Calculated properties

1. Sr2CaGa2 in #127: r2SCAN meta-GGA nearest neighbours (Ga–Ga) 2.50 Å, nearest neighbours (Ca–Ga) 3.34 Å, nearest neighbours (Sr–Ga) 3.40 Å
2. V6Mn5Ge in Immm: r2SCAN meta-GGA nearest neighbours (V–Mn) 2.58 Å, nearest neighbours (V–Ge) 2.63 Å
3. RaAmF5 in #15: r2SCAN meta-GGA nearest neighbours (Am–F) 2.35 Å, nearest neighbours (Ra–F) 2.77 Å
4. UGeCl6 in #148: r²SCAN+U nearest neighbours (U–Cl) 2.64 Å, nearest neighbours (Ge–Cl) 2.66 Å
5. NaTl2TiI6 in #1: r²SCAN+U+rVV10 nearest neighbours (Ti–I) 2.81 Å, nearest neighbours (Na–I) 3.08 Å, nearest neighbours (Tl–I) 3.45 Å
6. Na3Zn2PtO6 in #12: r2SCAN meta-GGA nearest neighbours (Pt–O) 2.01 Å, nearest neighbours (Zn–O) 2.12 Å, nearest neighbours (Na–O) 2.33 Å
7. TbCdCr2O8 in I-4m2: r²SCAN+U nearest neighbours (Cr–O) 1.65 Å, nearest neighbours (Tb–O) 2.29 Å, nearest neighbours (Cd–O) 2.34 Å
8. TlSc(SO4)2 in #12: r2SCAN meta-GGA nearest neighbours (S–O) 1.45 Å, nearest neighbours (Sc–O) 2.05 Å, nearest neighbours (Tl–O) 3.00 Å